compound; case; theory; remark; result
gas-phase reaction MoCl4 + H2 → MoHCl3 + HCl; -; ωB97M(2)//PBE0-D3(BJ); "not checked against measurements; oxidative addition wasn't searched"; single-step enthalpy barrier at 298 K from separated reactants 131.1 kJ mol⁻¹
gas-phase reaction AlCl2(OEt) → AlCl2(OH) + C2H4; -; PBE0-D3(BJ); not checked against measurements; "ΔH^‡(298 K), single step 256.1 kJ mol⁻¹; Δ‡S (one step, 298 K, 1 bar) -2 J/(mol K)"
ligand redistribution TaF5(g) + SiH2Cl2(g) → TaClF4(g) + SiH2ClF(g); -; CCSD(T)//ωB97X-D3(BJ); "not checked against measurements; its basis overbinds saddles with such heavy atoms, so the barrier is probably too low"; Δ‡H at 298 K (singlet PES, referenced to separated reactants) 32.1 kJ mol⁻¹
gas-phase reaction Mg(OiPr)2 → MgH(OiPr) + Me2CO; -; ωB97M(2)//PBE0-D3(BJ); "not checked against measurements; the saddle lies below the separated products"; ΔH^‡(298 K), single step 118.4 kJ mol⁻¹
the gas-phase reaction Al(CH3CH(CH3)O)(CH3)2 + Si(CH3)(OSiH3)3 → Al(CH3)3 + Si(OSiH3)3(OCH(CH3)2); "second reactant: a molecular model of a methyl; surface modeled: a low-k organosilicate"; PBE0-D3(BJ)//ωB97X-D3(BJ); "not checked against measurements; another of the model's groups binds in the highest saddle, which may lie too low"; Δ‡H at 298 K (singlet PES, referenced to separated reactants) 43.5 kJ mol⁻¹
gas-phase reaction Si(CH3)2(N(CH3)2)2 + SiH3NHSiH3 → Si(CH3)2(N(CH3)2)(N(SiH3)2) + HN(CH3)2; "second reactant: a molecular model of an imide bridge; surface modeled: silicon nitride"; ωB97M-V//ωB97X-D3(BJ); not checked against measurements; Δ‡H at 298 K (singlet PES, referenced to separated reactants) 100.4 kJ mol⁻¹
the gas-phase protolysis Ru(EtCp)2 + HCOOH → Ru(EtCp)(HCOO) + EtCpH; EtCpH: 1-ethylcyclopentadiene; ωB97M-V//ωB97X-D3(BJ); "this method missed its lab check on activation energies; the saddle lies below the separated products"; Δ‡H at 298 K (singlet PES, referenced to separated reactants) 174.1 kJ mol⁻¹
gas-phase reaction AsH2(OMe) → AsH3 + HCHO; -; ωB97M-V//PBE0-D3(BJ); not checked against measurements; "ΔH^‡(298 K), single step 291.1 kJ mol⁻¹; single-step Gibbs free energy barrier at 298 K and 1 bar 292 kJ mol⁻¹; single-step Gibbs free energy barrier at 500 K and 1 bar 292 kJ mol⁻¹; single-step Gibbs free energy barrier at 700 K and 1 bar 293 kJ mol⁻¹"
the gas-phase ligand exchange SiCl4 + Al(CH3)3 → SiCl3CH3 + Al(CH3)2Cl; -; PBE0-D3(BJ)//ωB97X-D3(BJ); not checked against measurements; Δ‡H at 298 K (singlet PES, referenced to separated reactants) 63.1 kJ mol⁻¹
gas-phase reaction Ru(Me-amd)3 + H2O → Ru(OH)(Me-amd)2 + HMe-amd; Me-amd: N,N'-dimethylacetamidinato; PBE0-D3(BJ); "not checked against measurements; the saddle lies below the separated products; the barrier from the reactants' complex may be much higher"; "single-step enthalpy barrier at 298 K from separated reactants 23.2 kJ mol⁻¹; entropy of the transition state relative to the separated reactants at 298 K and 1 bar, single step -162 J/(mol K)"
ligand redistribution GeH4(g) + SiH2Cl2(g) → GeH3Cl(g) + SiH3Cl(g); -; ωB97M-V//ωB97X-D3(BJ); not checked against measurements; Δ‡H at 298 K (singlet PES, referenced to separated reactants) 185.2 kJ mol⁻¹
gas-phase reaction SiMe3(NC4H8) + H2O → SiMe3(OH) + pyrrolidine; NC4H8: pyrrolidino; CCSD(T)//PBE0-D3(BJ); "not checked against measurements; the barrier from the reactants' complex may be much higher"; single-step enthalpy barrier at 298 K from separated reactants 81.4 kJ mol⁻¹
gas-phase reaction AlH2(EtCp) → AlH + EtCpH; EtCpH: 1-ethylcyclopentadiene; PBE0-D3(BJ); "the same calculation in ωB97M-V missed its lab check on main-group barriers; the saddle lies below the separated products; a bond opens before this saddle, over an unknown barrier"; "ΔH‡_298 (single step) 192.8 kJ mol⁻¹; ΔS‡ at 298 K and 1 bar for one step -11 J/(mol K)"
gas-phase reaction PbEt2 → PbHEt + C2H4; -; r2SCAN-D4//PBE0-D3(BJ); "not checked against measurements; the saddle lies below the separated products"; ΔH^‡(298 K), single step 83.2 kJ mol⁻¹
the gas-phase reaction WO(OtBu)4 → WO(OH)(OtBu)3 + Me2C=CH2; -; ωB97M-V; not checked against measurements; "ΔH^‡(298 K), single step 187.6 kJ mol⁻¹; single-step Gibbs free energy barrier at 298 K and 1 bar 181 kJ mol⁻¹; single-step Gibbs free energy barrier at 500 K and 1 bar 178 kJ mol⁻¹; single-step Gibbs free energy barrier at 700 K and 1 bar 175 kJ mol⁻¹; Δ‡S (one step, 298 K, 1 bar) 21 J/(mol K)"
the gas-phase reaction AlH(CH3)2 → AlH(CH2) + CH4; -; optB88-vdW//PBE0-D3(BJ); the same calculation in ωB97M-V missed its lab check on main-group barriers; ΔH‡_298 (single step) 292.7 kJ mol⁻¹
bimolecular oxidative-addition reaction between CuCl(g) and HI(g) producing CuHClI(g); -; PW6B95-D3(BJ)//ωB97X-D3(BJ); the same calculation in ωB97M-V missed its lab check on activation energies; H(TS) − H(separated reactants) at 298 K on the triplet (S = 1) surface 211.4 kJ mol⁻¹
gas-phase reaction Ir(Me-amd)(chd) + NH3 → Ir(NH2)(chd) + HMe-amd; Me-amd: N,N'-dimethylacetamidinato, chd: 1,3-cyclohexadiene; PBE0-D3(BJ); "not checked against measurements; the saddle lies below the separated products; the reactants first form a complex; the barrier from the reactants' complex may be much higher"; "single-step enthalpy barrier at 298 K from separated reactants -20.4 kJ mol⁻¹; entropy of the transition state relative to the separated reactants at 298 K and 1 bar, single step -174 J/(mol K)"
gas-phase reaction Sn(nPr)4 → SnH(nPr)3 + propene; -; PBE0-D3(BJ); not checked against measurements; "ΔH^‡(298 K), single step 292.0 kJ mol⁻¹; Δ‡S (one step, 298 K, 1 bar) 8 J/(mol K)"
the gas-phase reaction Ti(OiPr)4 + H2O → Ti(OH)(OiPr)3 + iPrOH; -; ωB97M(2)//PBE0-D3(BJ); "not checked against measurements; the saddle lies below the separated products; the barrier from the reactants' complex may be much higher"; single-step enthalpy barrier at 298 K from separated reactants 12.9 kJ mol⁻¹
gas-phase reaction Zn(OEt)2 + HF → ZnF(OEt) + EtOH; -; r2SCAN-D4//PBE0-D3(BJ); "not checked against measurements; the saddle lies below the separated products; the reactants first form a complex; the barrier from the reactants' complex may be much higher"; single-step enthalpy barrier at 298 K from separated reactants -58.3 kJ mol⁻¹
gas-phase reaction Ba(OtBu)2 → Ba(OH)(OtBu) + Me2C=CH2; -; ωB97M(2)//PBE0-D3(BJ); not checked against measurements; ΔH^‡(298 K), single step 257.3 kJ mol⁻¹
gas-phase reaction SnMe4 + HF → SnMe3F + CH4; -; ωB97M(2)//PBE0-D3(BJ); "not checked against measurements; the barrier from the reactants' complex may be much higher"; single-step enthalpy barrier at 298 K from separated reactants 90.3 kJ mol⁻¹
the gas-phase reaction Zn(NMe2)2 + NH3 → Zn(NH2)(NMe2) + HNMe2; -; PBE0-D3(BJ); "not checked against measurements; the barrier from the reactants' complex may be much higher"; "single-step enthalpy barrier at 298 K from separated reactants -7.4 kJ mol⁻¹; entropy of the transition state relative to the separated reactants at 298 K and 1 bar, single step -150 J/(mol K)"